Simulation summary

Within r2SCAN+rVV10, a free-standing (100) film of 6 cation layers cut from monoclinic (P21/c) HfO2 (with 1 HF taken up on each face per 27 Å² cell) (remark: not checked against measurements) is found to have a ⟨q_Bader⟩ of cations in cation layer 1 (surface layer = 1, average of both faces) of 2.64 e, a ⟨q_Bader⟩ of cations in cation layer 2 (surface layer = 1, average of both faces) of 2.65 e and a ⟨q_Bader⟩ of cations in cation layer 3 (surface layer = 1, average of both faces) of 2.65 e. a freestanding (110)-oriented tetragonal ZrO2 (P42/nmc) thin film with a thickness of 4 cation layers (indexed on a 3.6 × 3.6 × 5.2 Å cell, with 2 × (O replaced by 2 F) on each face per 26 Å² cell) was studied in r2SCAN+rVV10 (remark: not checked against measurements; the film left that phase as it relaxed, and what it became depends on the search), where its ⟨q_Bader⟩ of cations in cation layer 1 (surface layer = 1, average of both faces) equals 2.78 e and its ⟨q_Bader⟩ of cations in cation layer 2 (surface layer = 1, average of both faces) equals 2.68 e. a free-standing (111) film of 4 cation layers cut from polar orthorhombic (Pca21) Hf0.5Zr0.5O2 (polar axis c, Hf and Zr in alternate planes, with 4 H2O taken up on each face and 1 × (H⁺ taken off on the positive face and H⁺ added on the negative face) per 45 Å² cell) was studied in r2SCAN+rVV10 (remark: not checked against measurements), where its mean cation Bader charge Q_B in cation layer 1 from the positively polarised surface equals 2.68 e, its mean cation Bader charge Q_B in cation layer 2 from the positively polarised surface equals 2.68 e, its mean cation Bader charge Q_B in cation layer 3 from the positively polarised surface equals 2.67 e and its mean cation Bader charge Q_B in cation layer 4 from the positively polarised surface equals 2.67 e.